LuAlBr4Cl2 (C2, no. 5) by r²SCAN+D3(BJ)-ATM+SOC → E_mix (ref. LuAlCl6 and LuAlBr6, both C2) 1.069 meV/atom